DFT results

Formula	Symmetry	System	Functional	Result
WMoS<sub>2</sub>Te<sub>2</sub>	#11	point defect Bi<sub>Mo</sub>, 1 of 4 replaced	SCAN	density of states within about 0.4 eV of the Fermi energy 0.339 states/eV per atom
CuMnSeTe	#8	point defect Se<sub>Te</sub><sup>0</sup>, 32-atom host supercell	HSE06	density of states within about 0.4 eV of the Fermi energy 0.361 states/eV per atom; spin polarisation of the electronic states near the Fermi level -3.10 %; total spin moment per cell 0.481 μ_B; maximum atom-resolved spin moment 4.377 μ_B
Fe<sub>6</sub>Co<sub>3</sub>Pt<sub>4</sub>Ni<sub>3</sub>	#65	point defect Ga<sub>Co</sub> (next to 8 Fe and 4 Pt), 1 of 6 replaced	r²SCAN+rVV10	density of states within about 0.4 eV of the Fermi energy 0.548 states/eV per atom; spin polarisation of the electronic states near the Fermi level -56.50 %; total spin moment per cell 53.19 μ_B; maximum atom-resolved spin moment 3.210 μ_B
Ti<sub>3</sub>Sn	#221	point defect Sc<sub>Ti</sub>, dopant: Sc, 8.33%	HSE06	density of states within about 0.4 eV of the Fermi energy 0.902 states/eV per atom